formula	symmetry	system	theory	theoretical E$_{gap}$ [eV]
C$_2$F$_6$SiTi$_6$	P$\bar{3}$1m, No. 162	-	DFT-LDA	0.0
VBr$_3$ (vanadium(III) bromide)	C2/m, No. 12	using the VCl$_3$ cell parameters	PBEsol+DMFT	0.0
Co$_2$As (dicobalt arsenide)	I4/mmm, No. 139	-	HSE	0.0
Sc$_6$SnTe$_{10}$	R$\bar{3}$m, No. 166	+3% (0001) biaxial strain, out-of-plane dimension fixed	rev-vdW-DF2	0.4
Fe$_2$Te$_3$Tl	Cmcm, No. 63	uudd state	r²SCAN	0.0
Ni$_4$Sc$_3$Zn$_2$	C2/m, No. 12	-	HSE	0.0
TaC (tantalum monocarbide)	P$\bar{6}$2m, No. 189	under biaxial strain of -2% in the (10$\bar{1}$0) plane	r²SCAN	0.0
SeV$_3$	I$\bar{4}$2m, No. 121	using the V$_3$S cell parameters	r²SCAN	0.0